Q: What does r²SCAN ΔSCF on r²SCAN+rVV10 geometries give for a C atom (bonded to O and Cr, and to O of the surface) of intact adsorbed Cr(CO)6 on hydroxylated m-HfO$_2$($\bar{1}$11) with terminal and bridging OH coverages of 2.3 and 2.3 nm⁻² (surface concentration Γ = 0.76 nm⁻²) (remark: not checked against measurements; a bond of the surface opens; less sure, as electrons probably drifted into a level that the hole pulls down)?
A: The core-level C 1s binding-energy shift (relative to C bonded to O and Cr in gaseous Cr(CO)6) is -1.22 eV and the final-state (screening) part of the C 1s shift (relative to C bonded to O and Cr in gaseous Cr(CO)6) is -1.45 eV.

Task: estimate the PBEsol ΔSCF on r²SCAN+rVV10 geometries result for a C atom (bonded to H and 2 C; C-C 1.37 to 1.44 Å) of intact adsorbed MgCp2 on dried a-SiO$_2$ with strained, exposed Si atoms and 1.4 free OH groups per nm² (surface concentration Γ = 0.69 nm⁻²) (remark: not checked against measurements; one small patch, and a learned potential made the glass; the surface is metastable, as it has a lower form; partly dissociated, with a bond stretched by over 18%; at best metastable, as a reacted form is lower).
Answer: core-level C 1s binding-energy shift (relative to C bonded to H, 2 C and Mg in gaseous MgCp2) 1.20 eV

Q: What does HSE06 ΔSCF on r²SCAN+rVV10 geometries give for a C atom (bonded to 2 H, C and Al, and to Ti of the surface) of intact adsorbed AlEt3 on bare anatase TiO2(101) (coverage 0.86 per nm²) (remark: not checked against measurements; at best metastable, as a reacted form is lower)?
A: The core-level C 1s binding-energy shift (relative to C bonded to 2 H, C and Al in gaseous AlEt3) is -0.57 eV.

Task: estimate the HSE06 ΔSCF on r²SCAN geometries result for a C$_{Si}$-P$_{Si}$ pair in 4H-SiC (space group P6$_3$mc, hexagonal) (4H polytype, charge -1, on the Si site with 4 C at 1.88 to 1.89 Å, atom: C with 1 P at 1.70 Å and 2 Si at 1.81 to 1.82 Å, 1.7 Å from the defect) (remark: such values missed their lab check).
Answer: core-level C 1s binding-energy shift (relative to the same site in the perfect crystal) -1.41 eV and core-level C 1s binding-energy shift (relative to the mean over C's sites in the perfect crystal) -1.44 eV

Q: What does PBEsol ΔSCF on r²SCAN+rVV10 geometries give for a C atom (bonded to 2 H and 2 C) of intact adsorbed Si(nPr)Cl3 on clean W(110) (surface concentration Γ = 0.88 nm⁻²) (remark: not checked against measurements; at best metastable, as a reacted form is lower)?
A: The core-level C 1s binding-energy shift (relative to C bonded to 2 H and 2 C in gaseous Si(nPr)Cl3, after adding the adsorbate-free surface's work function) is -0.99 eV.

Task: estimate the r²SCAN ΔSCF on r²SCAN+rVV10 geometries result for a C atom (bonded to 3 H and N; C-N 1.48 Å; one of 2 alike) of intact adsorbed Ta(NMe2)5 on clean (010) face of orthorhombic NiSi (Pnma, shortest axis b) (surface concentration Γ = 0.44 nm⁻²) (remark: not checked against measurements; the thin slab distorts; the surface is metastable, as it has a lower form; at best metastable, as a reacted form is lower).
Answer: core-level C 1s binding-energy shift (relative to C bonded to 3 H and N in gaseous Ta(NMe2)5, after adding the adsorbate-free surface's work function) -0.35 eV, initial-state part of the C 1s shift (relative to C bonded to 3 H and N in gaseous Ta(NMe2)5, after adding the adsorbate-free surface's work function) 1.50 eV and final-state (screening) part of the C 1s shift (relative to C bonded to 3 H and N in gaseous Ta(NMe2)5, after adding the adsorbate-free surface's work function) -1.85 eV

Task: estimate the PBEsol ΔSCF on r²SCAN+rVV10 geometries result for a C atom (in C5H4; bonded to H and 2 C, and to Ru of the surface; C-C 1.41 to 1.47 Å, C-surface Ru 2.46 Å; one of 2 alike) of the adsorbed product of the step C5H5* → C5H4* + H* (earlier: Cp is adsorbed alone) on clean Ru(0001) (surface concentration Γ = 0.99 nm⁻²) (remark: not checked against measurements; the product may have lower forms).
Answer: core-level C 1s binding-energy shift (relative to C bonded to H and 2 C in gaseous CpH, C-C 1.35 to 1.46 Å, after adding the adsorbate-free surface's work function) -1.06 eV

Q: What does HSE06 ΔSCF on r²SCAN+rVV10 geometries give for a C atom (bonded to H, N and C; one of 2 alike) of intact adsorbed pyridine on amorphous Ta2O5 with 4.7 OH per nm² (coverage 0.79 per nm²) (remark: not checked against measurements; one small patch, and a learned potential made the glass; the surface is metastable, as it has a lower form)?
A: The core-level C 1s binding-energy shift (relative to C bonded to H, N and C in gaseous pyridine) is -0.85 eV.

Task: estimate the r²SCAN ΔSCF on r²SCAN+rVV10 geometries result for a C atom (in C8H19N2OW; bonded to N and 3 C; one of 2 alike) of the adsorbed product of the step O-W(NtBu)2(NMe2)* + H2O → O-W(NtBu)2(OH)* + HNMe2 (earlier: W(NtBu)2(NMe2)2 binds at O-H and loses NMe2 as HNMe2) on amorphous InGaZnO4 with 6.9 OH per nm² (coverage 0.86 per nm²) (remark: not checked against measurements; one small patch, and a learned potential made the glass; the surface is metastable, as it has a lower form; the product may have lower forms).
Answer: core-level C 1s binding-energy shift (relative to C bonded to N and 3 C in gaseous W(NtBu)2(NMe2)2) -0.26 eV, initial-state part of the C 1s shift (relative to C bonded to N and 3 C in gaseous W(NtBu)2(NMe2)2) 0.53 eV and final-state (screening) part of the C 1s shift (relative to C bonded to N and 3 C in gaseous W(NtBu)2(NMe2)2) -0.79 eV

Q: What does PBEsol ΔSCF on r²SCAN+rVV10 geometries give for a C atom (in C14H20HfO; bonded to H, 2 C and Hf; one of 3 alike) of reacted Hf(MeCp)2Me(OMe) (rearranged) on bare Mo(110) (coverage 0.65 per nm²) (remark: not checked against measurements; other products may be lower)?
A: The core-level C 1s binding-energy shift (relative to C bonded to H, 2 C and Hf in gaseous Hf(MeCp)2Me(OMe), a weighted mean over 8 such atoms, after adding the adsorbate-free surface's work function) is -0.52 eV.

Q: What does HSE06 ΔSCF on r²SCAN+rVV10 geometries give for a C atom (bonded to H, C and N; 1.6 Å above the adsorbate-free surface's top heavy atom) of intact adsorbed imidazole on hydroxylated monoclinic ZrO$_2$ ($\bar{1}$11) facet with 4.5 μ-OH groups per nm² (surface concentration Γ = 0.75 nm⁻²) (remark: not checked against measurements)?
A: The core-level C 1s binding-energy shift (relative to C bonded to H, C and N in gaseous imidazole, 1.37 and 1.37 Å from its heavy neighbours) is -0.22 eV.

Q: What does HSE06 ΔSCF on r²SCAN+rVV10 geometries give for a C atom (bonded to 3 H and N; one of 8 alike) of intact adsorbed Hf(NMe2)4 on AlN(10-10), with one NH2 on each top Al and one H on each top N (coverage 1.08 per nm²) (remark: not checked against measurements)?
A: The core-level C 1s binding-energy shift (relative to C bonded to 3 H and N in gaseous Hf(NMe2)4, a mean over 8 such atoms) is -1.43 eV.